Q: What does r²SCAN give for the point defect Al_{Si} in ZnTiSiO5 in Cc, #9 (1 out of 4)?
A: The M_tot per cell is 1 μ_B and the maximum local spin moment is 0.675 μ_B.

Q: What does r²SCAN give for the point defect Cl_{C} in carbon (C) in Fd-3m, #227 (1 out of 54) (remark: doubtful: the moment doesn't fit the electron count, so bands are partly filled on this k-mesh)?
A: The M_tot per cell is 2.333 μ_B and the maximum local spin moment is 0.293 μ_B.